Task: estimate the r2SCAN result for zinc blende SnGe.
Answer: bulk modulus B 55 GPa

Q: What does PET-OMat-S (machine-learned potential) give for TaNb4N5 in Amm2?
A: The bulk modulus B is 321 GPa.

Task: estimate the SevenNet-0 (machine-learned potential) result for Rh3Co2Ru7 in P-62m, No. 189.
Answer: bulk modulus B 219 GPa

Q: What does PBEsol give for InSc2GaO6 in R3, No. 146?
A: The bulk modulus B is 186 GPa.

Task: estimate the PET-MAD-S 1.6 (machine-learned potential) result for WMoN2 in P3m1.
Answer: bulk modulus B 240 GPa

Task: estimate the PET-OMAD-S (machine-learned potential) result for AlGa3PSb3 in Pm, No. 6.
Answer: bulk modulus B 54 GPa

Q: What does PBE give for Ti2MnCo in P4/mmm?
A: The bulk modulus B is 178 GPa.

Q: What does MACE-MPA-0 (machine-learned potential) give for MgHg4S5 in I-4m2?
A: The bulk modulus B is 49 GPa.